Within HISS, the (11-20) surface of AgCu4Al3 (P3m1) (6.8 Å film) is found to have a calculated energy band gap of 0.00 eV. Neutral Pd on the Te site (Pd_Te) (next to 1 Pd, 2 Pt and 1 Se) in PtPdTe₂Se₂ (Pc) (24-atom cell, from the pure elements) was studied in r²SCAN (remark: doubtful), where its defect formation enthalpy ΔHf equals 0.48 eV. Within BEEF-vdW, the (100) surface of In₄GaAsSb₄ (I-4m2) (9.0 Å film) (remark: doubtful: it includes the strain energy of another functional's geometry) is found to have a surface energy of 0.40 J/m^2. Within SOGGA, a C substitutional on S (C_S) in NaCl-type scandium monosulphide (1 in 16) is found to have a substitutional energy of 2.14 eV. A Si substitutional on N (Si_N) (next to 4 Sc and 2 Y) in YSc₆InN₈ (C2/m) (1 in 16) was studied in HSE, where its substitutional energy equals 7.62 eV. Na₂Li₂HfO₄ (P-1) was studied in r²SCAN, where its length of lattice vector a equals 3.188 Å, its lattice parameter b equals 5.678 Å, its unit-cell edge length c equals 6.349 Å, its calculated density equals 4.731 g/cm3, its average distance from each atom to its closest neighbor equals 2.039 Å and its mean Hf–neighbor distance (6 nearest neighbors) equals 2.101 Å. Within HISS, In₂Ga₆Se₇S (P3m1) is found to have a calculated widest gap in the density of states around EF of 1.963 eV and a calculated gap between the highest occupied and lowest unoccupied levels of 1.963 eV. CoNi4Si10 (I4/m) was studied in GGA-PBEsol, where its E_form equals -0.50 eV/atom. Neutral Sn on the Cu site (Sn_Cu) (site 1 of 4) in PdAu₂Cu₄Sn₅ (P3m1) (36-atom cell) was studied in r²SCAN, where its average DOS within approximately ±0.4 eV of the Fermi level equals 0.384 states/eV per atom. Within r2SCAN+SOC, V₆IrAu (Pm-3) is found to have an average DOS within approximately ±0.4 eV of the Fermi level of 1.011 states/eV per atom. A neutral In vacancy (V_In) in Y₆In₂NO (Fm-3m) (40-atom cell) was studied in r²SCAN, where its average DOS within approximately ±0.4 eV of the Fermi level equals 0.576 states/eV per atom. The (001) surface of Sc5S2 (C2/c) (12.4 Å film) was studied in r2SCAN+D3(BJ)-ATM, where its WF equals 3.38 eV.